DFT results

a-Ga-Zn-O (cation ratio Ga:Zn = 5:1), Ga atom (bonded to 4 O; to 5 O without the defect; 3.99 Å from the defect) at an O vacancy (charge +2; the missing O was bonded to 3 Ga; nearest metals Ga at 2.0 Å, Ga at 2.2 Å, Ga at 2.2 Å, Ga at 3.1 Å and Ga at 3.6 Å)
functional: HSE06 on r2SCAN geometries
remark: such values missed their lab check; a learned potential made the glass
quadrupole coupling C_Q of ⁷¹Ga: -27.7 MHz

clean (110) facet of RuAl, ordered monolayer of the amine C12H27N (R-NH2 → RNH2*, R = dodecyl), 3.99 molecules/nm², 1 per cell
functional: optB88-vdW on rev-vdW-DF2 geometries
remark: this kind of calculation missed its lab check; r2SCAN+rVV10's magnetism here may be an artefact; such changes were mostly too negative; noisy by about 0.05 eV
change in work function on coating: -2.60 eV

HCl* → Cl* + H* on mixed Al/Co-terminated CoAl(110), Cl-precovered at 7.7 per nm², cell cross-section 0.91 nm^2
functional: RPBE//rev-vdW-DF2
remark: the saddle is mainly another motion than the bond's breaking; the clean surface's value is doubtful
energy of the transition state less that on the clean surface, both relative to the gas: 0.49 eV

H₂O adsorbed on Ru/Si-terminated CsCl-type RuSi(110) precovered with 14.4 Si per nm², cell cross-section 0.97 nm^2
functional: rev-vdW-DF2
longest O-H bond length within the adsorbate: 0.98 Å